First-principles data

r²SCAN+rVV10 gives C8H9CoNO6 [P-1] a quadrupole coupling size (Co) of 104 MHz and a highest NQR line (Co) of 20.7 MHz.